Relaxed structures from a DFT study of interstitial N near the interface of amorphous HfO2 on amorphous In3GaZn2O8

They can include metastable forms and reference structures, such as a clean host or a free molecule. Learned potentials proposed many of the starting structures, and made any amorphous part.

A periodic cell (Ga10Hf40In30NO160Zn20, net moment 1 μB), relaxed in r2SCAN:
261
Lattice="11 0 0 0 11 0 0 0 26.6804" pbc="T T T"
O 7.879 0.897 0.012
In 1.786 9.221 0.241
N 4.176 5.367 0.425
O 5.175 10.837 0.479
Ga 0.858 4.077 0.742
O 4.919 4.26 0.676
O 3.5 8.162 0.713
O 10.488 5.407 0.896
In 9.597 1.827 0.959
Zn 5.179 1.73 1.087
O 0.407 7.75 1.125
O 7.47 9.585 1.537
O 7.078 5.444 1.557
Zn 7.004 7.521 1.696
In 9.708 9.382 1.82
O 0.594 2.604 1.9
O 0.772 10.174 1.869
In 1.887 0.944 1.979
O 1.944 5.02 2.003
In 4.845 9.457 1.974
In 3.679 6.499 2.206
Zn 7.272 0.354 2.318
O 8.902 7.425 2.25
O 3.619 2.109 2.371
In 8.94 5.232 2.425
Ga 0.748 6.435 2.429
O 9.281 0.387 2.483
O 6.478 2.269 2.456
Zn 5.967 4.133 2.483
O 9.161 3.161 2.778
O 5.351 7.622 2.885
O 3.147 10.39 2.949
Zn 3.088 3.739 3.305
O 2.115 7.335 3.317
O 5.807 10.688 3.544
O 4.624 5.001 3.55
O 10.621 5.757 3.715
Zn 4.272 0.842 3.818
In 1.588 9.251 3.787
Zn 7.754 2.407 3.966
In 0.034 3.434 3.994
O 10.399 9.156 3.963
O 0.743 1.291 4.244
O 7.93 5.589 4.304
In 9.992 0.169 4.535
In 9.226 7.412 4.539
In 5.781 6.539 4.747
O 1.933 3.842 4.838
O 8.028 0.657 4.937
O 7.263 8.056 4.971
In 6.647 9.923 5.344
O 3.545 1.347 5.468
O 7.075 3.055 5.676
O 9.825 3.608 5.674
O 3.863 6.872 5.781
Ga 8.118 4.609 5.88
O 1.903 9.194 5.853
In 1.576 1.31 6.218
In 2.637 5.212 6.251
O 6.313 5.421 6.401
O 4.761 9.695 6.379
O 10.729 0.088 6.531
O 9.898 7.922 6.476
Ga 3.409 8.425 6.64
Ga 4.272 0.413 6.893
Zn 5.504 3.55 6.884
Zn 0.286 9.182 6.939
In 7.656 1.414 6.964
O 7.495 10.348 7.216
O 5.591 1.548 7.428
O 3.813 4.148 7.538
O 8.807 5.312 7.474
O 1.02 5.548 7.462
In 10.57 3.999 7.695
O 2.73 0.368 7.864
O 0.872 2.316 7.941
Ga 9.136 7.085 7.883
O 9.089 2.311 8.11
Zn 6.477 6.006 8.185
O 2.989 8.082 8.45
In 10.356 0.582 8.576
O 7.551 7.579 8.734
O 6.36 4.019 8.819
O 0.531 9.733 8.852
Zn 1.399 6.694 8.99
In 7.05 9.696 9.111
O 10.382 7.03 9.254
Zn 5.432 1.31 9.441
Zn 2.119 2.044 9.396
In 2.636 9.94 9.47
In 4.356 4.431 9.578
O 4.936 10.384 9.597
O 7.295 1.141 9.731
O 9.092 10.031 9.739
In 8.039 3.327 9.778
O 10.052 4.247 9.815
O 5.346 6.378 9.77
O 4.002 2.429 9.92
O 2.681 5.64 10.192
Ga 10.521 8.782 10.262
O 10.456 1.23 10.526
In 3.757 7.362 10.654
O 1.283 7.904 10.738
O 2.293 0.514 10.751
Ga 9.792 5.921 10.775
In 6.997 7.068 11.049
O 6.602 9.091 11.146
O 1.658 3.014 11.193
O 8 5.266 11.167
In 8.575 0.559 11.272
O 9.158 7.67 11.332
In 10.62 3.061 11.637
O 3.483 9.156 11.573
Ga 5.109 10.13 11.574
O 8.503 2.692 11.79
Zn 0.762 0.385 11.875
In 3.554 1.948 11.966
O 4.047 4.09 12.092
In 2.043 4.858 12.084
O 10.825 9.686 12.07
O 5.418 0.894 12.232
O 10.869 5.268 12.175
O 5.248 6.828 12.46
In 1.362 8.335 12.792
Zn 8.093 4.247 12.912
O 8.057 10.675 13.04
In 9.127 8.79 13.112
O 10.789 1.502 13.166
Ga 4.98 5.166 13.215
O 2.266 6.489 13.44
O 2.588 0.994 13.579
O 5.173 9.853 13.653
O 6.41 4.177 13.755
O 1.202 3.902 13.938
O 10.679 7.564 13.931
O 7.665 7.655 13.996
Zn 5.805 8.03 13.956
Hf 6.345 0.416 14.201
O 9.258 4.635 14.402
Hf 0.063 5.647 14.386
Zn 3.367 10.37 14.358
Zn 9.757 0.726 14.698
Hf 1.161 2.044 14.695
O 2.238 8.777 14.709
O 4.326 5.325 14.971
O 5.209 1.958 15.051
O 8.052 0.439 15.395
Hf 3.106 6.965 15.384
O 0.453 10.943 15.377
Zn 8.294 6.736 15.524
O 10.412 2.426 15.696
Hf 5.834 3.925 15.72
O 4.871 7.986 15.67
O 1.507 5.845 15.955
O 5.807 10.77 16.15
O 2.452 2.429 16.218
O 7.496 2.828 16.348
O 10.009 5.993 16.264
O 3.083 10.763 16.304
Hf 9.257 3.912 16.41
O 6.968 5.467 16.361
Hf 1.34 9.748 16.651
Hf 4.325 1.256 16.809
O 7.627 7.966 17.023
Hf 5.79 8.953 17.191
Hf 7.774 0.948 17.314
O 4.695 3.433 17.311
O 2.499 7.848 17.327
O 10.788 8.314 17.375
O 0.083 4.117 17.622
Hf 0.609 6.442 17.702
O 9.466 10.701 17.65
Hf 1.96 3.333 17.912
O 8.596 4.655 18.221
O 5.92 1.291 18.276
O 9.189 2.071 18.307
Hf 7.06 6.041 18.331
Hf 9.019 8.828 18.32
O 5.288 7.403 18.42
O 4.479 9.908 18.545
O 7.209 10.049 18.514
O 1.265 10.678 18.464
O 3.338 1.917 18.648
O 2.154 5.176 18.75
O 0.849 2.13 19.121
Hf 10.445 0.562 19.244
Hf 3.549 8.162 19.322
Hf 5.228 3.021 19.386
O 5.972 4.844 19.359
Hf 10.001 3.683 19.451
O 10.641 5.868 19.527
O 8.325 7.203 19.485
O 1.434 7.713 19.732
Hf 2.478 0.651 20.026
O 10 9.491 19.983
Hf 5.914 10.72 20.047
O 6.797 2.407 20.47
O 3.598 6.614 20.632
O 4.491 1.041 20.689
Hf 1.497 5.776 20.654
O 2.704 9.695 20.713
O 9.787 1.947 20.759
O 8.684 4.506 20.771
O 0.623 0.176 20.999
O 0.469 3.992 21.046
O 5.107 9.093 20.969
O 4.237 3.708 21.06
Hf 9.261 6.361 21.15
Hf 0.678 9.072 21.193
O 7.353 10.666 21.399
O 2.269 1.929 21.638
O 0.079 6.99 21.881
Hf 7.458 3.412 21.991
Hf 0.319 2.13 22.067
Hf 4.407 5.506 22.134
O 7.984 7.614 22.11
O 6.404 5.158 22.391
Hf 4.109 2.159 22.539
O 2.285 5.643 22.542
Hf 3.913 9.164 22.609
Hf 8.155 9.538 22.732
O 1.967 8.585 22.825
O 10.173 9.39 22.806
O 4.113 0.091 23.109
O 8.847 5.382 23.127
O 6.12 2.296 23.189
O 4.83 7.33 23.273
O 8.755 2.612 23.395
O 4.075 4.069 23.544
O 0.578 0.65 23.724
O 0.343 3.216 23.809
Hf 7.241 6.549 23.793
Hf 1.373 6.878 23.815
O 7.277 8.554 24.333
O 8.604 10.903 24.309
O 3.117 1.948 24.467
Hf 9.641 4.158 24.574
Hf 10.471 10.251 24.705
Hf 7.326 1.698 24.791
O 3.903 9.242 24.842
O 6.181 10.965 24.807
O 10.944 5.878 24.858
O 5.764 5.734 25.09
O 2.756 6.518 25.13
Hf 4.208 0.267 25.235
O 0.573 8.491 25.241
Hf 1.117 1.891 25.263
Hf 3.995 3.826 25.485
Hf 4.503 7.401 25.508
O 7.949 3.509 25.615
O 8.448 6.245 25.551
O 5.256 2.212 25.844
Hf 7.239 9.792 26.133
O 10.831 0.556 26.223
O 10.576 3.131 26.216
O 2.168 3.477 26.252
Hf 10.16 7.082 26.278
O 9.283 9.05 26.284
Zn 7.046 5.016 26.394
O 2.437 0.306 26.467
O 6.067 8.14 26.674

A periodic cell (Ga10Hf40In30NO160Zn20, net moment 1 μB), relaxed in r2SCAN:
261
Lattice="11 0 0 0 11 0 0 0 26.6804" pbc="T T T"
O 7.889 0.854 0.016
O 4.327 5.731 0.342
In 1.758 9.264 0.287
O 4.999 0.021 0.541
O 3.512 8.261 0.746
Ga 0.927 4.081 0.795
In 9.577 1.903 0.906
O 10.652 5.425 1.045
Zn 5.045 1.897 1.085
O 0.489 7.786 1.141
O 7 5.326 1.468
Zn 6.925 7.426 1.468
O 7.371 9.612 1.492
O 8.896 7.37 1.594
In 9.601 9.447 1.801
O 0.587 2.624 1.943
O 0.697 10.223 1.909
In 1.861 0.964 2.032
In 4.872 9.522 1.996
O 2.024 5.024 2.062
Zn 7.209 0.434 2.191
In 3.683 6.492 2.151
In 8.906 5.29 2.344
O 3.57 2.159 2.435
Ga 0.763 6.426 2.44
O 9.22 0.451 2.471
O 6.429 2.288 2.491
Zn 5.957 4.133 2.51
O 9.134 3.221 2.75
O 5.39 7.617 2.786
O 3.121 10.408 2.955
O 2.134 7.337 3.325
Zn 3.058 3.782 3.364
O 4.625 5.02 3.524
O 5.801 10.739 3.542
O 10.523 5.934 3.717
In 1.527 9.242 3.715
Zn 4.25 0.862 3.838
O 10.257 9.111 3.893
Zn 7.749 2.421 3.956
In 10.994 3.4 3.983
O 7.899 5.64 4.247
O 0.703 1.279 4.255
In 9.949 0.149 4.514
In 5.783 6.593 4.69
In 9.248 7.392 4.69
O 1.857 3.909 4.846
O 7.289 8.114 4.89
O 8.015 0.705 4.96
In 6.645 9.967 5.323
O 3.503 1.371 5.486
O 9.79 3.644 5.644
O 7.045 3.107 5.668
O 3.851 6.922 5.703
O 1.847 9.29 5.77
Ga 8.093 4.655 5.853
In 1.542 1.224 6.227
In 2.61 5.281 6.231
O 4.742 9.73 6.33
O 6.324 5.515 6.381
O 10.673 0.074 6.521
Ga 3.359 8.482 6.539
O 9.894 7.974 6.57
Ga 4.254 0.433 6.9
Zn 5.496 3.608 6.872
In 7.627 1.451 6.965
Zn 0.322 9.203 6.984
O 7.456 10.375 7.214
O 5.563 1.592 7.419
O 8.832 5.335 7.438
O 3.821 4.245 7.513
O 1.01 5.559 7.475
In 10.575 4.002 7.67
O 2.725 0.332 7.893
O 0.852 2.289 7.933
Ga 9.143 7.074 7.946
O 9.075 2.345 8.094
Zn 6.362 6.077 8.185
O 2.854 8.111 8.284
In 10.317 0.598 8.565
O 6.332 4.095 8.812
O 7.534 7.571 8.759
O 0.499 9.778 8.87
Zn 1.464 6.744 8.976
In 7.024 9.695 9.101
O 10.41 7.039 9.293
Zn 5.411 1.329 9.425
Zn 2.131 1.963 9.361
In 2.639 9.829 9.514
In 4.309 4.476 9.564
O 4.963 10.396 9.597
O 7.28 1.208 9.712
O 9.054 10.041 9.737
In 8.013 3.369 9.761
O 10.041 4.26 9.805
O 5.268 6.445 9.827
O 3.984 2.459 9.899
O 2.642 5.66 10.241
Ga 10.511 8.812 10.262
O 10.433 1.216 10.523
O 2.31 0.475 10.744
O 1.333 8.023 10.721
Ga 9.797 5.924 10.787
In 7.004 7.079 11.009
In 3.746 7.224 11.084
O 1.648 2.98 11.2
O 8 5.274 11.175
O 6.64 9.11 11.175
In 8.531 0.575 11.255
O 9.162 7.676 11.341
In 10.601 3.048 11.593
O 3.537 9.176 11.608
Ga 5.143 10.146 11.567
O 8.491 2.704 11.774
Zn 0.763 0.4 11.857
In 3.554 1.937 11.944
O 4.046 4.09 12.1
In 2.023 4.81 12.119
O 10.804 9.707 12.087
O 5.427 0.904 12.239
O 10.862 5.257 12.191
O 5.375 6.782 12.538
In 1.337 8.357 12.799
Zn 8.049 4.228 12.907
In 9.125 8.811 13.109
O 8.07 10.716 13.051
O 10.805 1.523 13.158
O 2.57 6.603 13.218
Ga 4.979 5.122 13.264
O 2.591 1.009 13.577
O 5.198 9.869 13.687
O 6.39 4.106 13.792
O 10.7 7.519 13.894
O 1.215 3.944 13.972
Zn 5.856 8.059 13.984
O 7.709 7.711 14.066
Hf 6.353 0.431 14.224
Zn 3.369 10.383 14.341
O 9.184 4.619 14.425
Hf 10.965 5.602 14.393
Zn 9.755 0.738 14.671
Hf 1.163 2.046 14.701
O 2.227 8.784 14.695
O 4.312 5.306 15.006
O 5.185 1.938 15.088
O 8.069 0.43 15.411
Hf 3.129 6.992 15.35
O 0.461 10.964 15.386
Zn 8.279 6.72 15.557
O 10.403 2.445 15.67
O 4.886 7.985 15.673
Hf 5.811 3.895 15.763
O 1.474 5.931 15.855
O 2.437 2.396 16.242
O 5.841 10.78 16.191
O 9.983 5.962 16.283
O 3.096 10.742 16.293
O 7.471 2.8 16.382
Hf 9.23 3.881 16.45
O 6.962 5.441 16.375
Hf 1.344 9.754 16.662
Hf 4.333 1.217 16.855
O 7.628 7.945 17.047
Hf 5.803 8.946 17.203
Hf 7.784 0.918 17.332
O 4.656 3.399 17.337
O 2.51 7.847 17.312
O 10.791 8.302 17.37
O 0.111 4.111 17.616
Hf 0.622 6.427 17.672
O 9.481 10.687 17.669
Hf 1.998 3.32 17.932
O 5.947 1.282 18.335
O 9.224 2.072 18.278
O 8.589 4.633 18.256
Hf 7.054 6.032 18.337
Hf 9.034 8.813 18.334
O 5.285 7.405 18.425
O 4.475 9.914 18.53
O 7.218 10.025 18.516
O 1.286 10.664 18.48
O 3.356 1.885 18.681
O 2.158 5.199 18.718
O 0.883 2.124 19.13
Hf 10.477 0.558 19.248
O 5.921 4.847 19.314
Hf 3.543 8.156 19.311
Hf 5.237 3.01 19.437
Hf 10.027 3.667 19.457
O 10.643 5.874 19.516
O 8.337 7.183 19.481
O 1.427 7.73 19.726
O 9.987 9.486 20.016
Hf 5.904 10.701 20.04
Hf 2.508 0.657 20.084
O 6.817 2.528 20.536
Hf 1.479 5.791 20.637
O 3.562 6.61 20.633
O 4.527 1.038 20.734
O 9.834 1.929 20.735
O 2.732 9.687 20.722
O 8.754 4.501 20.812
O 5.129 9.06 20.941
O 0.648 0.17 21.011
O 0.502 3.98 21.027
O 4.213 3.676 21.101
Hf 9.269 6.369 21.143
Hf 0.698 9.077 21.206
O 7.384 10.751 21.34
O 2.305 1.904 21.717
O 0.063 6.981 21.898
O 8.021 7.684 22.029
Hf 0.337 2.141 22.09
Hf 7.46 3.542 22.055
Hf 4.308 5.452 22.135
O 6.321 5.257 22.238
O 2.213 5.629 22.529
Hf 3.93 9.121 22.585
Hf 8.224 9.601 22.624
Hf 4.15 2.13 22.653
O 1.983 8.536 22.802
O 10.242 9.421 22.819
O 4.181 0.018 23.115
O 8.648 5.368 23.21
O 4.865 7.325 23.229
O 6.175 2.39 23.292
O 8.854 2.642 23.322
O 4.024 4.051 23.6
Hf 6.989 6.733 23.596
O 0.632 0.684 23.738
O 0.422 3.256 23.817
Hf 1.34 6.87 23.842
O 7.102 8.801 24.111
O 8.621 10.932 24.26
O 3.237 1.837 24.563
Hf 9.694 4.163 24.585
Hf 7.505 1.67 24.709
Hf 10.529 10.268 24.714
O 10.889 5.934 24.888
O 3.769 9.163 24.853
O 6.107 0.189 24.959
O 5.791 5.773 25.015
O 2.822 6.294 25.024
O 0.632 8.536 25.243
Hf 4.11 0.098 25.272
Hf 1.188 1.926 25.282
O 8.306 6.957 25.291
Hf 3.914 4.305 25.579
O 8.171 3.275 25.711
Hf 4.487 7.362 25.657
N 8.53 5.786 25.919
Hf 7.3 9.865 26.057
O 10.811 0.652 26.19
O 10.687 3.204 26.234
O 5.354 3.139 26.33
O 2.245 3.499 26.315
Zn 6.823 4.619 26.32
O 9.342 9.236 26.269
Hf 10.119 7.136 26.431
O 2.357 0.308 26.495
O 6.09 8.249 26.523

A periodic cell (Ga10Hf40In30NO160Zn20, charge -1), relaxed in r2SCAN:
261
Lattice="11 0 0 0 11 0 0 0 26.6804" pbc="T T T"
O 7.807 1.237 0.178
O 4.345 5.623 0.231
In 1.726 9.273 0.252
O 4.403 0.244 0.665
O 3.511 8.262 0.667
Ga 0.751 4.065 0.789
In 9.614 1.81 1.039
O 10.494 5.482 0.95
O 6.709 9.563 0.989
Zn 4.911 2.026 1.116
O 0.307 7.828 1.071
O 6.987 5.279 1.472
Zn 6.866 7.432 1.496
Zn 7.164 0.309 1.867
In 9.838 9.336 1.88
O 0.861 10.256 1.94
O 0.479 2.634 1.999
O 1.929 5.043 1.967
In 3.69 6.472 2.018
In 4.761 9.601 1.988
In 8.858 5.277 2.342
Ga 0.691 6.452 2.334
O 8.682 7.543 2.317
In 1.832 1.022 2.422
O 9.126 0.241 2.486
O 3.459 2.282 2.515
Zn 5.943 4.149 2.586
O 6.16 2.264 2.693
O 9.039 3.174 2.81
O 5.305 7.642 2.788
O 2.114 7.34 3.162
O 3.186 10.464 3.211
Zn 2.95 3.91 3.387
O 4.548 5.07 3.501
O 5.926 10.717 3.457
O 10.552 5.816 3.67
Zn 4.526 1.079 3.784
Zn 7.664 2.304 3.946
In 1.665 9.188 3.858
In 10.9 3.532 4.013
O 10.453 9.125 3.991
O 0.658 1.336 4.281
O 7.85 5.588 4.251
In 9.145 7.418 4.526
In 9.954 0.121 4.553
In 5.712 6.592 4.688
O 1.805 3.864 4.934
O 8.04 0.679 5.01
O 7.201 8.06 5.038
In 6.642 9.964 5.309
O 3.567 1.419 5.418
O 7.028 3.054 5.68
O 9.759 3.675 5.708
O 3.821 6.885 5.78
Ga 8.035 4.631 5.851
O 1.88 9.108 5.916
In 1.588 1.426 6.205
In 2.596 5.248 6.303
O 4.745 9.719 6.343
O 6.242 5.444 6.356
O 10.754 0.109 6.53
O 9.843 7.957 6.46
Ga 3.426 8.433 6.676
Ga 4.248 0.44 6.831
Zn 5.461 3.558 6.863
In 7.629 1.441 7.003
Zn 0.254 9.189 6.952
O 7.452 10.366 7.217
O 5.557 1.558 7.428
O 8.728 5.351 7.462
O 0.977 5.597 7.495
O 3.78 4.154 7.551
In 10.521 4.045 7.699
O 2.713 0.403 7.816
O 0.859 2.373 7.94
Ga 9.101 7.115 7.872
O 9.085 2.332 8.124
Zn 6.474 6.012 8.147
O 3.026 8.106 8.489
In 10.368 0.609 8.566
O 7.522 7.6 8.736
O 6.354 4.028 8.8
O 0.532 9.751 8.859
Zn 1.376 6.715 9.03
In 7.032 9.708 9.106
O 10.345 7.057 9.243
Zn 5.411 1.313 9.424
Zn 2.106 2.095 9.396
In 2.642 9.987 9.443
In 4.367 4.447 9.585
O 4.906 10.4 9.605
O 7.279 1.165 9.72
O 9.085 10.05 9.726
In 8.027 3.352 9.787
O 10.041 4.272 9.813
O 5.355 6.382 9.756
O 3.996 2.448 9.911
O 2.693 5.666 10.19
Ga 10.512 8.801 10.263
O 10.459 1.248 10.52
In 3.778 7.393 10.627
O 2.29 0.545 10.732
O 1.251 7.895 10.735
Ga 9.791 5.944 10.776
In 7.001 7.08 11.037
O 6.571 9.095 11.125
O 1.66 3.042 11.182
O 8.001 5.278 11.167
In 8.573 0.576 11.253
O 9.152 7.69 11.333
In 10.625 3.076 11.645
O 3.465 9.166 11.585
Ga 5.098 10.146 11.584
O 8.509 2.703 11.788
Zn 0.769 0.402 11.869
In 3.57 1.97 11.955
O 4.064 4.107 12.077
In 2.057 4.88 12.076
O 10.836 9.704 12.066
O 5.424 0.909 12.225
O 10.875 5.279 12.166
O 5.261 6.836 12.45
In 1.393 8.359 12.781
Zn 8.114 4.265 12.917
O 8.045 10.667 13.002
In 9.149 8.805 13.119
O 10.823 1.519 13.168
Ga 4.999 5.173 13.213
O 2.284 6.504 13.425
O 2.617 1.007 13.559
O 6.426 4.175 13.739
O 5.205 9.871 13.655
O 1.234 3.915 13.925
O 10.707 7.58 13.92
Zn 5.839 8.041 13.934
O 7.692 7.639 13.972
Hf 6.382 0.43 14.201
O 9.289 4.641 14.396
Hf 0.094 5.663 14.382
Zn 3.4 10.398 14.359
Zn 9.828 0.729 14.726
Hf 1.217 2.059 14.697
O 2.287 8.794 14.685
O 4.357 5.328 14.969
O 5.236 1.959 15.055
O 8.11 0.416 15.366
Hf 3.144 6.984 15.369
O 0.535 10.963 15.375
Zn 8.326 6.721 15.507
O 4.917 7.993 15.646
O 10.468 2.43 15.689
Hf 5.873 3.919 15.72
O 1.549 5.85 15.929
O 2.522 2.433 16.214
O 5.88 10.802 16.167
O 7.545 2.81 16.31
O 10.053 5.993 16.254
O 3.159 10.777 16.3
Hf 9.302 3.907 16.41
O 7.005 5.46 16.358
Hf 1.414 9.759 16.666
Hf 4.396 1.264 16.847
O 7.678 7.967 16.976
Hf 5.847 8.944 17.169
Hf 7.83 0.927 17.298
O 4.792 3.424 17.336
O 2.549 7.853 17.286
O 10.855 8.322 17.34
O 0.136 4.112 17.61
O 9.53 10.705 17.613
Hf 0.683 6.46 17.681
Hf 2.012 3.331 17.907
O 8.631 4.635 18.206
O 6.008 1.301 18.339
O 9.243 2.068 18.27
Hf 7.105 6.032 18.332
Hf 9.077 8.827 18.28
O 5.354 7.408 18.405
O 4.546 9.908 18.521
O 7.264 10.034 18.468
O 1.344 10.689 18.459
O 3.411 1.937 18.676
O 2.235 5.171 18.717
O 0.919 2.136 19.108
Hf 10.518 0.559 19.224
Hf 10.043 3.655 19.444
O 6.004 4.882 19.41
O 8.415 7.185 19.412
Hf 3.632 8.165 19.364
Hf 5.31 3.034 19.469
O 10.722 5.87 19.483
O 1.531 7.707 19.701
O 10.081 9.489 19.924
Hf 5.936 10.704 20.01
Hf 2.549 0.704 20.088
O 6.855 2.519 20.594
Hf 1.586 5.762 20.619
O 3.677 6.585 20.625
O 4.566 1.041 20.734
O 9.86 1.929 20.708
O 8.702 4.492 20.738
O 2.782 9.726 20.707
O 5.153 9.046 20.946
O 0.698 0.203 20.972
O 0.491 4.007 21.023
Hf 9.393 6.32 21.078
O 4.323 3.682 21.163
Hf 0.755 9.115 21.178
O 7.471 10.68 21.235
O 2.322 1.937 21.734
O 0.19 6.987 21.865
O 8.148 7.607 21.968
Hf 0.321 2.136 22.112
Hf 7.525 3.519 22.119
Hf 4.483 5.505 22.184
O 2.323 5.554 22.497
O 6.486 5.279 22.619
Hf 3.998 9.15 22.634
Hf 8.237 9.515 22.552
O 10.285 9.556 22.648
Hf 4.177 2.171 22.674
O 2.023 8.604 22.802
O 9.029 5.377 23.026
O 4.193 0.087 23.157
O 6.2 2.263 23.3
O 8.925 2.581 23.317
O 4.445 7.236 23.35
O 0.477 0.666 23.691
O 4.19 4.133 23.677
Hf 1.438 6.843 23.723
O 0.453 3.243 23.843
Hf 7.662 6.728 23.838
O 6.726 8.783 23.778
O 8.511 10.815 24.293
O 9.035 8.17 24.486
O 3.231 1.987 24.599
Hf 9.698 4.202 24.596
Hf 10.456 10.154 24.655
Hf 7.466 1.637 24.799
O 0.041 5.905 24.818
O 3.858 9.219 24.873
O 2.734 6.147 25.11
O 6.116 0.116 25.233
O 0.641 8.498 25.197
Hf 4.052 0.189 25.295
Hf 1.044 1.821 25.284
O 7.878 3.53 25.341
O 6.183 6.393 25.285
Hf 4.335 7.359 25.525
Hf 3.663 4.16 25.59
O 8.632 5.884 25.576
Hf 7.337 9.489 25.69
O 2.106 0.098 26.001
O 10.622 0.595 26.148
Hf 10.087 7.186 26.079
O 10.512 3.161 26.25
N 6.381 7.591 26.227
O 5.259 3.177 26.324
O 2.069 3.332 26.414
Zn 6.705 4.643 26.361
O 9.294 9.237 26.55
